Simulation summary

Within HSE06-D3(BJ)//r²SCAN+rVV10, the reaction Ta(NtBu)(NEt2)3 → Ta(NtBu)(NEt2)2* + NEt2* (dissociative adsorption) on bare α-Al2O3(0001) (computational cell spanning 1.37 nm^2) (remark: r2SCAN+rVV10 missed its lab check on barriers) is found to have an activation barrier (from the adsorbed state) of 0.66 eV, a transition-state energy (relative to the separated reactants) of -3.87 eV and a reverse barrier of 0.10 eV. Within rev-vdW-DF2//r²SCAN+rVV10, the etch step (*Ge)2(*GeH)Ge(SH) + HCl(g) → (*Ge)2(*GeH)GeCl + H2S(g) (HCl replacing SH) on Ge(100)-(2×1), with one SH and one H on each dimer, and every SH on the same side of the row (at the Ge that starts bonded to S at 2.27, Ge at 2.45, Ge at 2.46 and Ge at 2.51 Å, whose 2.27 Å bond breaks, 1.28 nm² cell) (remark: r2SCAN+rVV10 missed its lab check on barriers) is found to have an activation barrier (from the adsorbed state) of 0.67 eV, a transition-state energy (relative to the separated reactants) of 0.29 eV and a reverse barrier (from the adsorbed products) of 0.67 eV. The reaction O-Sn(NMe2)3* + H2S → O-Sn(NMe2)2(SH)* + HNMe2 (co-reactant's ligand exchange; following O-H* + Sn(NMe2)4 → O-Sn(NMe2)3* + HNMe2; the grafted Sn is bonded to one O of the surface) on α-cristobalite SiO2(101) with 4.9 single silanols per nm² (1.63 nm² cell) was studied in HSE06-D3(BJ)//r²SCAN+rVV10 (remark: r2SCAN+rVV10 missed its lab check on barriers), where its activation barrier (from an intermediate) equals 0.16 eV, its transition-state energy (relative to the separated reactants) equals -0.43 eV, its reverse barrier (from the adsorbed products) equals 0.31 eV and its overall barrier (largest rise from any state to a later one, desorption included) equals 0.16 eV. Within HSE06-D3(BJ)//r²SCAN+rVV10 with a ωB97M-V cluster correction, the reaction N-H* + N-Ta(NMe2)4* → (N)2Ta(NMe2)3* + HNMe2 (later ligand exchange; following N-H* + Ta(NMe2)5 → N-Ta(NMe2)4* + HNMe2; the grafted Ta is bonded to one NH of the surface) on β-Si3N4(0001) functionalized with 6.0 NH2 and 6.0 NH per square nanometer (computational cell spanning 1.50 nm^2) (remark: r2SCAN+rVV10 missed its lab check on barriers; may be largely strain) is found to have an activation barrier of 1.64 eV and a reverse barrier (from the adsorbed products) of 1.00 eV. The etch step Cl(g) → Cl (on the site's own Si), with the surface's Si-Si parted (the first reaction of Cl• near the Si-Si chain bond of (*Si)(*SiH)2SiCl) on Si(110) with one H bonded to every outermost Si atom (in-plane supercell area: 1.25 nm2) was studied in r²SCAN+rVV10 (remark: this method missed its lab check on barriers; another bond may react more easily; no saddle was found; semilocal DFT tends to lower or remove radicals' barriers), where its activation barrier (from the start of the path) equals 0.00 eV. The etch step (*Ge)(*Si)GeCl2 + H(g) → (*Si)GeHCl2 + *Ge• (H• breaking the Ge-Ge back bond; once the site has reacted with 1 Cl2) on Si0.5Ge0.5(100)(2×1) with two Cl per dimer (one on each atom) (at a site with one Ge that starts bonded to Cl at 2.18, Cl at 2.27, Si at 2.44 and Ge at 2.52 Å, whose 2.52 Å bond breaks, 1.22 nm² cell) was studied in RPBE//r²SCAN+rVV10 (remark: r2SCAN+rVV10 missed its lab check on barriers; includes the strain of a crowded layer; one random arrangement of the alloy; other bonds change too; semilocal DFT tends to lower or remove radicals' barriers; the saddle may be that of another motion), where its activation barrier (from the adsorbed state) equals 0.21 eV, its transition-state energy (relative to the separated reactants) equals 0.28 eV, its reverse barrier equals 1.69 eV and its overall barrier (largest rise from any state to a later one) equals 0.28 eV. Within ωB97M-V//r²SCAN+rVV10, the reaction O-H* + Sb(OEt)3 → O-Sb(OEt)2* + EtOH (first ligand exchange) on hydroxylated monoclinic-phase HfO2 (-111), OH site density 2.3 per nm² terminal plus 2.3 per nm² bridging (1.31 nm² simulation cell) (remark: r2SCAN+rVV10 missed its lab check on barriers; crowded by its periodic images; other bonds change too; the saddle may be that of another motion) is found to have an activation barrier (from the adsorbed state) of 0.47 eV, a transition-state energy (relative to the separated reactants) of -2.03 eV and a reverse barrier (from the adsorbed products) of 0.25 eV. The reaction O-InMe(dmp)* + H2O → O-In(OH)(dmp)* + CH4 (co-reactant's ligand exchange; following O-H* + InMe2(dmp) → O-InMe(dmp)* + CH4; the grafted In is bonded to two OH of the surface; dmp = 3-dimethylaminopropyl) on hydroxylated β-Ga2O3(010) surface (5.8 terminal OH nm⁻², 5.8 bridging OH nm⁻²) (1.37 nm² simulation cell) was studied in rev-vdW-DF2//r²SCAN+rVV10 (remark: r2SCAN+rVV10 missed its lab check on barriers; a higher saddle may lie on the way; the barrier may be largely the molecule's release from another site), where its activation barrier (from the adsorbed state) equals 1.35 eV, its transition-state energy (relative to the separated reactants) equals 0.65 eV and its reverse barrier (from the adsorbed products) equals 1.56 eV. The ligand transfer F* + GeCl4 → Cl* + GeFCl3, which hands Cl to the added Al atom (originally bonded to 5 F) on AlF3/α-AlF3(01-12) with one AlF3 unit added (in-plane supercell area: 1.92 nm2) was studied in rev-vdW-DF2//r²SCAN+rVV10 (remark: r2SCAN+rVV10 missed its lab check on barriers; a higher saddle may lie on the way; a lower path may exist; the barrier may be largely the molecule's release from another site), where its activation barrier (from the adsorbed state) equals 1.19 eV, its transition-state energy (relative to the separated reactants) equals 0.66 eV and its reverse barrier (from the adsorbed products) equals 0.36 eV. The reaction H2O(g) → OH* + H* (dissociative adsorption; OH goes to the In atom and H to the P atom) at two top atoms that face each other across a trough (bare In and bare P) on bare InP(110) (computational cell spanning 1.47 nm^2) was studied in r²SCAN+rVV10 (remark: this method missed its lab check on barriers), where its activation barrier (from the adsorbed state) equals 0.88 eV, its transition-state energy (relative to the separated reactants) equals -0.10 eV and its reverse barrier equals 0.16 eV. The reaction P=O + HCl → P(Cl)-OH of one molecule with one P=O bond in BPSG with an atomic ratio B:P:Si = 3:2:14 (modeled as Si28B6P4O75) (bond with min. ETS among those tested) was studied in r²SCAN on r²SCAN+rVV10 geometries (remark: barely checked against measurements; the glass is a bond-switching model; probably about 0.2 eV too low, to judge by coupled cluster on molecules; the molecule may have easier ways to react), where its activation barrier (from the molecule's lowest state beside the bond) equals 1.03 eV. The reaction CH3* + H* → CH4(g) (recombinative desorption) at two bonded surface atoms (Ga-CH3 and N-H) on otherwise clean GaAs(110) surface (1.35 nm² simulation cell) was studied in ωB97M-V//r²SCAN+rVV10 (remark: r2SCAN+rVV10 missed its lab check on barriers), where its activation barrier equals 2.26 eV and its reverse barrier (from the adsorbed products) equals 1.48 eV. The etch step *RuCl + *Cl → RuCl2(g) (the Ru is an adatom, and takes Cl from the terrace) on RuAl(110) with 6.0 Cl per nm² on its terrace (in-plane supercell area: 1.00 nm2) was studied in RPBE//r²SCAN+rVV10 (remark: not checked against measurements; its electronic state is in doubt; r2SCAN+rVV10's magnetism here may be an artefact), where its activation barrier equals 0.84 eV and its reverse barrier (from the adsorbed products) equals 0.62 eV. Within r²SCAN on r²SCAN+rVV10 geometries, the reaction Si-O + NH3 → Si-NH2 + H-O of one molecule with one Si-O bond in amorphous HfSiO4 network (single typical site: bond length 1.62 Å, Si under attack with 4 O neighbors, departing O with 2 Si neighbors and a bond angle of 138°) (remark: barely checked against measurements; a learned potential made the glass; other bonds change too; probably about 0.2 eV too low, to judge by coupled cluster on molecules; the search is unsure in glasses with a metal; includes the molecule's move from another atom, where it may react more easily) is found to have an activation barrier (from the molecule's lowest state beside the bond) of 2.42 eV. The ligand transfer F* + GeCl4 → Cl* + GeFCl3, which hands Cl to a top Sn atom (originally bonded to 6 F) on (001) facet of SnF4 (in-plane supercell area: 1.65 nm2) was studied in HSE06-D3(BJ)//r²SCAN+rVV10 (remark: r2SCAN+rVV10 missed its lab check on barriers), where its activation barrier (from the adsorbed state) equals 1.01 eV, its transition-state energy (relative to the separated reactants) equals 0.66 eV, its reverse barrier (from the adsorbed products) equals 1.38 eV and its overall barrier (largest rise from any state to a later one, desorption included) equals 1.01 eV. Within r²SCAN+rVV10, the reaction H2 → H* + H* (dissociative adsorption) on adsorbate-free rutile TiO2(110) (1.15 nm² simulation cell) (remark: this method missed its lab check on barriers; sensitive to the slab's thickness) is found to have an activation barrier (from the adsorbed state) of 0.80 eV, a transition-state energy (relative to the separated reactants) of 0.61 eV and an overall barrier (largest rise from any state to a later one) of 0.80 eV. The reaction Cl* + H* → HCl(g) (recombinative desorption) at neighbouring atoms of two dimers in one row (Si-Cl and Si-H) on otherwise H-covered Si0.25Ge0.75(001)-2×1 (2.51 nm² cell) was studied in HSE06-D3(BJ)//r²SCAN+rVV10 (remark: r2SCAN+rVV10 missed its lab check on barriers; a lower path may exist; one random arrangement of the alloy), where its activation barrier equals 3.01 eV, its reverse barrier (from the adsorbed products) equals 0.08 eV and its overall barrier (largest rise from any state to a later one, desorption included) equals 3.19 eV. Within RPBE//r²SCAN+rVV10, the reaction N-TiF3* + NH3 → N-TiF2(NH2)* + HF (co-reactant's ligand exchange; following N-H* + TiF4 → N-TiF3* + HF; the grafted Ti is bonded to one N of the surface) on TiN(111) with a full monolayer of NH in the next-layer N positions (0.93 nm² simulation cell) (remark: r2SCAN+rVV10 missed its lab check on barriers) is found to have an activation barrier (from the adsorbed state) of 1.10 eV, a transition-state energy (relative to the separated reactants) of 1.22 eV, a reverse barrier (from the adsorbed products) of 0.21 eV and an overall barrier (largest rise from any state to a later one, desorption included) of 1.39 eV.